* Lu3ScGa2Al2O12 [R3]: PBE0 (remark: doubtful: it includes the strain energy of another functional's geometry) energy of mixing from Lu2GaAlO6 and Sc2GaAlO6 in the R3 structure 6.038 meV/atom
* LuSc3Ga2Al2O12 [R3]: SevenNet-0 (machine-learned potential) (remark: doubtful: the cell and its end members may not have kept one structure) energy of mixing from Lu2GaAlO6 and Sc2GaAlO6 in the R3 structure 2.173 meV/atom